Calculated properties

gas-phase reaction Si(CH3)3(NHSi(CH3)3) + Si(NH2)(OSiH3)3 → Si(CH3)3(NH2) + Si(CH3)3(NHSi(OSiH3)3), second reactant: a molecular model of an amino group on oxide; surface modeled: silicon oxynitride by r²SCAN-D4//ωB97X-D3(BJ) (remark: not checked against measurements) -> ΔH_rxn at 298 K -6.2 kJ/mol
gas-phase oxidative addition Ru(tmm)(CO)2 + H2S → RuH(tmm)(SH)(CO)2, tmm: trimethylenemethane by r²SCAN-D4//ωB97X-D3(BJ) (remark: the same calculation in ωB97M-V missed its lab check on transition metals' reaction enthalpies; a species has a lower, rearranged form; a species is a high-lying triplet, not what would really form) -> ΔH_rxn at 298 K 49.0 kJ/mol
gas-phase oxidative addition Rh(EtCp)(CO) + PH3 → RhH(EtCp)(PH2)(CO) by ωB97M-V//ωB97X-D3(BJ) (remark: this method missed its lab check on transition metals' reaction enthalpies) -> ΔH_rxn at 298 K -168.7 kJ/mol, ΔG_rxn (100 °C, 1 bar) -106.1 kJ/mol, ΔG_rxn (200 °C, 1 bar) -89.2 kJ/mol, ΔG_rxn (300 °C, 1 bar) -72.4 kJ/mol, ΔG_rxn (400 °C, 1 bar) -55.9 kJ/mol
homogeneous gas-phase protolytic reaction between SiH2I2 and CH3C(O)OH producing SiHI2OC(CH3)(O) and H2 by PBE0-D3(BJ)//ωB97X-D3(BJ) -> ΔH_rxn at 298 K -64.9 kJ/mol
vapor-phase conversion of TiCl4 to Ti(CH3C(O)O)Cl3 by protonolysis with CH3C(O)OH (byproduct HCl) by PW6B95-D3(BJ)//ωB97X-D3(BJ) (remark: the same calculation in ωB97M-V missed its lab check on transition metals' reaction enthalpies) -> ΔH_rxn at 298 K 6.8 kJ/mol
gas-phase silylation Ti(CH3)2Cp2 + SiH4 → Ti(SiH3)(CH3)2Cp + CpH by PW6B95-D3(BJ)//ωB97X-D3(BJ) (remark: not checked against measurements) -> ΔH_rxn at 298 K 178.2 kJ/mol
gas-phase ligand exchange MoHCp(CO)3 + SiH3N(CH3)2 → Mo(N(CH3)2)Cp(CO)3 + SiH4 by PBE0-D3(BJ)//ωB97X-D3(BJ) (remark: not checked against measurements) -> ΔH_rxn at 298 K 123.5 kJ/mol
homogeneous gas-phase protolytic reaction between W(NH2)Br4 and NH3 producing W(NH2)2Br3 and HBr by PW6B95-D3(BJ)//ωB97X-D3(BJ) (remark: the same calculation in ωB97M-V missed its lab check on transition metals' reaction enthalpies; strong spin-orbit coupling is left out) -> ΔH_rxn at 298 K 22.3 kJ/mol
gas-phase abstraction Cu(P(CH3)3)(acac) + Cl → Cu(CH3C(O)CHC(CH2)O)(P(CH3)3) + HCl, acac: acetylacetonate by ωB97M-V//ωB97X-D3(BJ) (remark: this method missed its lab check on transition metals' reaction enthalpies) -> ΔH_rxn at 298 K -35.0 kJ/mol, ΔG_rxn (100 °C, 1 bar) -44.1 kJ/mol, ΔG_rxn (200 °C, 1 bar) -47.0 kJ/mol, ΔG_rxn (300 °C, 1 bar) -50.0 kJ/mol, ΔG_rxn (400 °C, 1 bar) -53.0 kJ/mol
homogeneous gas reaction in which IrH2F4 and BH3 swap ligands to yield IrH3F3 and BH2F by PBE0-D3(BJ)//ωB97X-D3(BJ) (remark: not checked against measurements; a species has a lower, rearranged form; strong spin-orbit coupling is left out; a species is a high-lying quartet, not what would really form) -> ΔH_rxn at 298 K -88.5 kJ/mol
the gas-phase protolysis Mo(N(CH3)2)4 + HCOOH → Mo(N(CH3)2)3(HCOO) + HN(CH3)2 by PW6B95-D3(BJ)//ωB97X-D3(BJ) (remark: the same calculation in ωB97M-V missed its lab check on transition metals' reaction enthalpies) -> ΔH_rxn at 298 K -54.8 kJ/mol
the gas-phase ligand exchange TiH2Br2 + AlH3 → TiH3Br + AlH2Br by PBE0-D3(BJ)//ωB97X-D3(BJ) (remark: not checked against measurements) -> ΔH_rxn at 298 K 47.4 kJ/mol